Calculated properties

formula; system; theory; remark; formation energy of the added H (relative to H2 at 0 K, uncorrected) [eV]
a shorted capacitor of polar (Pca21) Hf0.5Zr0.5O2 (001) between Mo(110) electrodes; 8 cation planes thick, ordered alloy, bcc Mo strained to fit the film, abrupt single-domain model, polarization counted from cubic fluorite, polarized from bottom to top, with one added H atom between cation planes 1 and 2 from the bottom, one per 79 Å², neutral cell; PBEsol on r²SCAN+rVV10 geometries; not checked against measurements; 0.70
a shorted capacitor of polar (Pca21) Hf0.5Zr0.5O2 (001) between Ti-ended TiN(111) electrodes; 8 cation planes thick, ordered alloy, rock-salt TiN strained to fit the film, abrupt single-domain model, polarization counted from cubic fluorite, polarized from bottom to top, with one added H atom between cation planes 2 and 3 from the bottom, one per 79 Å², neutral cell; PBEsol on r²SCAN+rVV10 geometries; "not checked against measurements; the defect may be spread over several sites; the film became distorted at an interface"; 0.67